reaction RuCp2* → Ru(cyclo[CCHCHCHCH])(Cp)* + H* on Ru(0001) precovered with 3.8 NH per nm², 1.59 nm² cell | RPBE//rev-vdW-DF2 (remark: it binds differently on the clean surface) | energy of the transition state less that on the clean surface, both relative to the gas: 0.45 eV
reaction MoCp(CO)2* → Mo(CO)2* + (Cp)* on Mo(110) precovered with 11.4 O per nm², 1.75 nm² cell | RPBE//rev-vdW-DF2 (remark: the layer has a lower arrangement that the search missed; the barrier may be far too high, as the path may not begin at the reactant's lowest pose; the clean surface's cell may differ in width) | energy of the transition state less that on the clean surface, both relative to the gas: 3.78 eV